First-principles data

Task: estimate the PET-OMat-S (machine-learned potential) result for LaIr2GeSi in I4mm (remark: without LO-TO splitting).
Answer: maximum zone-center phonon frequency (no LO-TO splitting) 362 cm⁻¹